formula & space group & theory & result \\
\hline
LiMn(SO4)F & P-1 & r2SCAN+U & m*$_{DOS}$ (electrons) 0.59 m0; effective density of states in the conduction band at 300 K 1.1e+19 per cm³; gap to the next-higher conduction band in the same spin channel 0.46 eV; hole mass 26 m0; effective hole mass for density of states calculations 13 m0; N$_v$ at 300 K 1.1e+21 per cm³ \\
RbCeAgS$_3$ & Cmcm & r2SCAN+rVV10 & m*$_{DOS}$ (electrons) 34 m0; effective density of states in the conduction band at 300 K 4.9e+21 per cm³; energy separation between the two lowest conduction bands 0.00 eV; hole mass 1.9 m0; effective hole mass for density of states calculations 3.1 m0; N$_v$ at 300 K 1.4e+20 per cm³ \\